First-principles data

1. V_O near the interface of SiO<sub>2</sub> and Si<sub>3</sub>N<sub>4</sub>, with SiO<sub>2</sub> on top, interface 1, depth 0.2 Å into a-Si<sub>3</sub>N<sub>4</sub>, 2 silicon neighbors: r²SCAN (remark: one site in one model; shallow levels aren't counted; the carrier is trapped on other atoms nearby) equilibrium trap charge state with E<sub>F</sub> at E<sub>v</sub> of a-Si<sub>3</sub>N<sub>4</sub> 0.00 e, stable charge state with the Fermi level at the conduction band minimum of a-Si<sub>3</sub>N<sub>4</sub> -1 e